Simulation summary

According to SevenNet-0+D3(BJ) (machine-learned potential), the (100) surface of Rb4GaI5 (I4) (11.2 Å film) has a γ_surf of 0.19 J/m^2.

At the r²SCAN+rVV10 level, the (110) surface of Al5Ni2Co2Ir (P4mm) (4.1 Å thick layer) (remark: doubtful: it includes the strain energy of another functional's geometry) shows a γ_surf of 2.28 J/m^2.

At the r²SCAN+SOC level, the (10-10) surface of Zn6S5Se (P31m) (5.7 Å thick layer) (remark: doubtful: it includes the strain energy of another functional's geometry) shows a γ_surf of 0.52 J/m^2.

According to SCAN+rVV10, the (100) surface of Rh3Sn4 (C2/m) (6.3 Å film) (remark: doubtful: it includes the strain energy of another functional's geometry) has a γ_surf of 1.73 J/m^2.

According to PET-OMat-S (machine-learned potential), the (10-10) surface of BiMoF6 (R-3) (4.9 Å thick layer) has a γ_surf of 0.28 J/m^2.

At the TM level, the (10-11) surface of Nb3N2 (R-3c) (8.7 Å thick layer) (remark: doubtful: it includes the strain energy of another functional's geometry) shows a γ_surf of 2.79 J/m^2.

According to DFT (PBEsol), the (110) surface of Ni2PtCo3Fe4 (P4mm) (6.0 Å thick layer) has a γ_surf of 2.38 J/m^2.

According to BEEF-vdW, the (10-11) surface of Zn2Pt3 (R-3m) (4.8 Å thick layer) (remark: doubtful: it includes the strain energy of another functional's geometry) has a γ_surf of 1.51 J/m^2.

At the DFT-LDA level, the (010) surface of Ti3Zr2Ge4 (P2_1/c) (3.4 Å thick layer) (remark: doubtful: it includes the strain energy of another functional's geometry) shows a γ_surf of 2.35 J/m^2.

At the HISS level, the (010) surface of RhMoP (Pnma) (5.8 Å thick layer) (remark: doubtful: it includes the strain energy of another functional's geometry) shows a γ_surf of 2.72 J/m^2.

According to optPBE-vdW, the (110) surface of ScAgZnAl (F-43m) (9.1 Å film) (remark: doubtful: it includes the strain energy of another functional's geometry) has a γ_surf of 1.14 J/m^2.

According to DFT (PBEsol), the (10-10) surface of Sn2HfMg (R-3m) (3.8 Å thick layer) has a γ_surf of 0.98 J/m^2.

At the hybrid DFT (HSE06) level, the (100) surface of Fe4ScP2 (P4_2/mnm) (10.2 Å thick layer) (remark: doubtful: it includes the strain energy of another functional's geometry) shows a γ_surf of 1.81 J/m^2.

According to MACE-MPA-0 (machine-learned potential), the (001) surface of PdSr2Ba (Cmcm) (15.5 Å thick layer) has a γ_surf of 0.24 J/m^2.

According to hybrid DFT (HSE06), the (10-10) surface of Zn3ZrY2 (P-3m1) (4.2 Å thick layer) (remark: doubtful: it includes the strain energy of another functional's geometry) has a γ_surf of 1.33 J/m^2.

At the DFT (r2SCAN) level, the (11-20) surface of PdYAs (P6_3mc) (6.4 Å thick layer) shows a γ_surf of 1.32 J/m^2.

According to DFT-LDA, the (10-10) surface of delafossite copper gallium oxide (5.1 Å thick layer) (remark: doubtful: it includes the strain energy of another functional's geometry) has a γ_surf of 1.54 J/m^2.

At the hybrid DFT (HSE06) level, the (110) surface of Au2La3As4 (C2/m) (7.9 Å thick layer) (remark: doubtful: it includes the strain energy of another functional's geometry) shows a γ_surf of 0.80 J/m^2.

At the r²SCAN+SOC level, the (010) surface of AlGaNSb (Cc) (7.5 Å thick layer) (remark: doubtful: it includes the strain energy of another functional's geometry) shows a γ_surf of 0.64 J/m^2.

At the DFT (r2SCAN) level, the (10-11) surface of Pt6Y2P (R-3m) (14.0 Å thick layer) shows a γ_surf of 1.42 J/m^2.

According to DFT (PBEsol), the (110) surface of Al3AgCo2 (P4/mmm) (8.0 Å thick layer) has a γ_surf of 1.88 J/m^2.

According to hybrid DFT (HSE06), the (11-20) surface of WMo2AlN4 (P3m1) (5.9 Å film) (remark: doubtful: it includes the strain energy of another functional's geometry) has a γ_surf of 1.16 J/m^2.

According to hybrid DFT (HSE06), the (110) surface of Ga2Pd2PtRh (Pmc2_1) (7.2 Å thick layer) (remark: doubtful: it includes the strain energy of another functional's geometry) has a γ_surf of 1.82 J/m^2.

According to GAM, the (010) surface of ordered W0.5Mo0.5Ge0.5Si1.5 (Cmcm) (11.9 Å thick layer) (remark: doubtful: it includes the strain energy of another functional's geometry) has a γ_surf of 2.98 J/m^2.